Formula & Case & Functional & Remark & Result \\
\hline
the reaction (CH3)2NNH2* → CH3N(CH2)NH2* + H* on Ru(0001) precovered with 2.9 PF3 per nm² & 1.02 nm² cell & harmonic transition-state theory on RPBE//rev-vdW-DF2 & may be too fast, as any rise to the separated fragments isn't counted & log₁₀ of the forward rate constant kf (s⁻¹) at 200 °C 5.0; log₁₀ of the forward rate constant kf (s⁻¹) at 300 °C 6.4; log₁₀ of the forward rate constant kf (s⁻¹) at 400 °C 7.3 \\
decomposition of surface-bound RhCl(PF3)2 to surface-bound Rh(PF3)2 and Cl on Rh(211) with 5.6 coadsorbed Al atoms per nm² & 1.78 nm² cell & harmonic transition-state theory on r2SCAN+rVV10//rev-vdW-DF2 & the same calculation in rev-vdW-DF2 missed its lab check on clean surfaces' barriers; an adsorbed state may be short-lived; it may split as it lands; the slab's lower magnetic state isn't used; may be too fast, as any rise to the separated fragments isn't counted & log₁₀ of the forward rate constant kf (s⁻¹) at 200 °C 12.0; log₁₀ of the forward rate constant kf (s⁻¹) at 300 °C 12.1; log₁₀ of the forward rate constant kf (s⁻¹) at 400 °C 12.1 \\
formation of 2 H* from surface-bound H2 on the (110) facet of Mo with CH2CHCHCH2 already adsorbed at an areal density of 1.8 nm⁻² & 1.12 nm² cell & harmonic transition-state theory on r2SCAN+rVV10//rev-vdW-DF2 & the same calculation in rev-vdW-DF2 missed its lab check on clean surfaces' barriers; the layer has a lower arrangement that the search missed & log₁₀ of the forward rate constant kf (s⁻¹) at 200 °C 11.8; log₁₀ of the forward rate constant kf (s⁻¹) at 300 °C 12.0; log₁₀ of the forward rate constant kf (s⁻¹) at 400 °C 12.2; log10 of the reverse rate constant in s⁻¹ at 300 °C, per site at unit coverages 0.9; log10 of the probability of reaction per impinging gas molecule at 300 °C, provided the layer does not block it 0.0 \\
the reaction NH3* → NH2* + H* on Ir(111) precovered with 7.8 CO per nm² & 1.03 nm² cell & harmonic transition-state theory on r2SCAN+rVV10//rev-vdW-DF2 & the same calculation in rev-vdW-DF2 missed its lab check on clean surfaces' barriers; the layer rearranges into a higher form than its reference, and a lower one may exist & log₁₀ of the forward rate constant kf (s⁻¹) at 200 °C -0.3; log₁₀ of the forward rate constant kf (s⁻¹) at 300 °C 2.1; log₁₀ of the forward rate constant kf (s⁻¹) at 400 °C 3.8; log10 of the reverse rate constant in s⁻¹ at 300 °C, per site at unit coverages 4.3; log10 of the probability of reaction per impinging gas molecule at 300 °C, provided the layer does not block it -5.5 \\